Calculated properties

r2SCAN run on aluminum nitride (AlN) [No. 186], periodically ordered alloy containing 1 B_Al per 8 Al lattice sites, B4 parent lattice, cell formula Al₇BN₈, cell symmetry P3m1, total charge 0, tensile axis [0001], uniaxial stress conditions finished: volume strain εV in tension at ε = 1% = 0.6 %, volume strain εV in tension at ε = 2.5% = 1.6 %, volume strain εV in tension at ε = 5% = 3.3 %, volume strain εV in tension at ε = 6.2% = 4.2 %, volume strain εV in tension at ε = 7.5% = 5.1 %, volume strain εV in tension at ε = 8.1% = 5.5 %